DFT results

AlCrVO4 in No. 74 | r2SCAN+U | calculated Eg 0.97 eV
InN3 in No. 140 | r²SCAN | calculated Eg 0.60 eV